Crystal  Case  Functional  net magnetization [μ_B/atom]
PtNiAl₃  (112̄0)-oriented film, thickness of about 8 Å, with substitution of the outermost Al by Co  GGA-PBE  0.60